AgPtPd₃Sr in R3m; WC (remark: doubtful: it includes the strain energy of another functional's geometry); mixing energy relative to SrPd₄Ag and SrPt₄Ag in the F4̄3m structure: -1.568 meV atom⁻¹